Calculated properties

Formula; Space group; Functional; Result
monoclinic Pr5C2Br9; P2_1/c; r2SCAN+rVV10 shifted to the HSE06 gap; "refractive index at 589 nm (at 11° from c) 2.42; refractive index at 589 nm (at 23° from a) 2.66; refractive index at 589 nm (along b) 2.89"
orthorhombic YWN3; Pmc2_1; DFT (r2SCAN); "bulk over shear modulus 2.03; longitudinal sound speed 5.78 km/s; transverse sound speed 3.15 km/s; mean sound speed 3.52 km/s; Debye temperature 446 K; minimum lattice thermal conductivity 1.2 W/(m K)"
La2MgCo2; Cmmm; DFT (r2SCAN); bulk modulus 44 GPa
trigonal GdMnSbO6; P312; r2SCAN+U; "electrons per atom (filled shells, Gd 5d) 1.0; band centre from the valence band top (filled shells, Gd 5d) -2.73 eV; electrons per atom (filled shells, Gd 4f) 7.1; band centre from the valence band top (filled shells, Gd 4f) -2.35 eV; electrons per atom (filled shells, Mn 3d) 4.8; band centre from the valence band top (filled shells, Mn 3d) -3.52 eV"